DFT results

| compound | system | functional | remark | result |
|---|---|---|---|---|
| amorphous InGaZnO4 | O atom (bonded to 2 In, 1 Ga and 1 Zn at 2.00 to 2.29 Å), defect-free, quenched sample 2 | LAK on r2SCAN geometries | such values missed their lab check; a learned potential made the glass | C_Q (e²qQ/h) of ¹⁷O 2.22 MHz |
| a-InGaZnO (In:Ga:Zn = 2:1:2) | O atom (bonded to 2 In and 2 Zn; 3.64 Å from the defect) at an O vacancy (charge +2; the missing O was bonded to 2 In and 1 Zn; nearest metals In at 2.1 Å, In at 2.4 Å, Zn at 2.7 Å, Ga at 3.1 Å and Zn at 3.4 Å) | LAK on r2SCAN geometries | such values missed their lab check; a learned potential made the glass; the sign means little, as η is near 1 | C_Q (e²qQ/h) of ¹⁷O 2.62 MHz |
| amorphous In-Zn-O with In:Zn = 1:2 | O atom (bonded to 2 In and 2 Zn; 2.85 Å from the defect) (the higher in coupling of 2 such) at an O vacancy holding two H (charge 0; as two H on metals; the missing O was bonded to 4 In; nearest metals In at 2.3 Å, In at 2.6 Å, In at 2.6 Å, In at 2.8 Å and Zn at 3.0 Å) | HSE06 on r2SCAN geometries | such values missed their lab check; a learned potential made the glass | C_Q (e²qQ/h) of ¹⁷O 3.12 MHz |
| amorphous In-Ga-O with In:Ga = 3:1 | O atom (bonded to 3 In and 1 Ga; 2.72 Å from the defect) at interstitial H (charge -1; as H on metal; nearest metals In at 1.7 Å, Ga at 2.3 Å, In at 3.0 Å, Ga at 3.2 Å and Ga at 3.2 Å) | r2SCAN | such values missed their lab check; a learned potential made the glass; the structure isn't a minimum in HSE06; usually not the lowest form at this charge; includes a lasting rearrangement of the glass | C_Q (e²qQ/h) of ¹⁷O -2.33 MHz; η_Q 0.81 |